With r2SCAN meta-GGA, we obtain for LiMgAlF6 (P312) a ΔEf of -3.71 eV/atom.
With HSE06 hybrid DFT, we obtain for CaWON2 (P32) a calculated minimum direct band gap of 2.26 eV.
Calculations on MnPo (F-43m) (temperature: 300) with r2SCAN+rVV10 yield a four-phonon contribution to the total scattering rate of heat-carrying phonons at room temperature (BTE, r2SCAN) of 51.9 % and a Λ50 at room temperature (phonon BTE, r2SCAN) of 200.6 nm.
With optB86b-vdW, we obtain for RuC2O2F2 (Cmce) a magnetic moment of 0.00 Bohr magnetons per atom.